Simulation summary

Formula & Symmetry & System & Functional & Remark & ΔE$_{sub}$ [eV] \\
\hline
TaMoS$_{2}$Se$_{2}$ & P3m1, #156 & arsenic-for-sulfur substitution (next to 3 Ta), 1/8 substitution & DFT (LDA) & - & 2.61 \\
Al2B3As5 & Cm & C substituting for As (site 4 of 5), 1 in 15 & DFT (PBEsol) & - & 2.08 \\
ordered Hf$_{0.5}$Ti$_{0.5}$O$_{2}$ & I-4m2, #119 & niobium-for-titanium substitution, 1/5 substitution & r2SCAN+D3(BJ) & - & 1.50 \\
fluorite-type chromium(II) hydride & - & zirconium-for-chromium substitution, 1/8 substitution & DFT (PBE) & not the ground state & -1.61 \\